According to r²SCAN, Ge2 Si2 Ti3 W1 (Pm, #6) ((001) biaxial strain, ε<sub>∥</sub> = -3.6%, ε<sub>⊥</sub> = 0) has an average nearest-neighbor distance of 2.602 Å, a shortest Ti–neighbor distance in the first coordination shell of 2.603 Å and a maximum distance from Ti to its first-shell neighbors of 2.946 Å.

At the r²SCAN level, HfZrTiO6 (P3m1) shows a mean atomic volume of 10.3 Å3/atom.

According to WC, Al2 Co1 Ni1 (Cmmm, #65) (remark: doubtful: it includes the strain energy of another functional's geometry) has a formation energy per atom of -0.61 eV atom⁻¹.

According to r²SCAN, yttrium monophosphide (YP) (P6<sub>3</sub>/mmc, #194) has a density of states within about 0.2 eV of the Fermi energy of 0.024 states/eV per atom.

At the Stillinger-Weber (force field) level, Cd2HgS2Se (P3m1) (+0.8% biaxial strain in the (0001) plane) shows a lowest q = 0 optical phonon frequency ν<sub>opt</sub> (minus sign if imaginary) of 54.70 cm-1.

According to GFN1-xTB (tight binding), C1 Ge3 (P6<sub>3</sub>mc, #186) ((0001) biaxial strain, ε<sub>∥</sub> = +2.25%, ε<sub>⊥</sub> = 0) has a density of states within about 0.2 eV of the Fermi energy of 0.127 states/eV per atom, a strain energy E<sub>s</sub> of 11.07 meV/atom and an average in-plane stress (σ<sub>xx</sub> + σ<sub>yy</sub>)/2 (tensile > 0) of 3.846 GPa.

According to GGA-PBEsol, Hf3Zr3SiC2N3 (Cm) (-0.8% biaxial strain in the (001) plane) has a maximum distance from C to its first-shell neighbors of 2.370 Å and a strain along the (001) plane normal of 0.599 %.

According to r²SCAN, cubic Cs3AlF6 (Fm-3m) has a static dielectric constant κ of 9.4.

At the SevenNet-l3i5 (machine-learned potential) level, AlGa2P3 (I-4m2) (+3% biaxial strain in the (001) plane, other dimensions held) shows a strain energy E<sub>s</sub> of 18.72 meV/atom and an average in-plane stress (σ<sub>xx</sub> + σ<sub>yy</sub>)/2 (tensile > 0) of 4.490 GPa.

According to GGA-PBEsol, Ni1 Si2 Ti1 (Pmn2<sub>1</sub>, #31) (biaxially strained by +1.6% in the (001) plane) has a cell parameter a of 3.845 Å, a length of lattice vector b of 5.520 Å, a cell parameter along the c axis of 4.891 Å, a ρ of 5.207 g/cm3, an average nearest-neighbor distance of 2.419 Å and a shortest Ni–neighbor distance in the first coordination shell of 2.378 Å.

According to PET-OMat-S (machine-learned potential), Ag1 Co1 Sn1 (I4/mmm, #139) has a lowest q = 0 optical phonon frequency ν<sub>opt</sub> (minus sign if imaginary) of 62.57 cm-1.

At the r²SCAN level, Ag1 O1 S1 Sc1 (P3m1, #156) (in the AgInOS lattice) (remark: doubtful: the gap is so narrow that the bands may be crossed or inverted) shows a computed smallest valence-to-conduction band gap at the same k-point of 0.120 eV.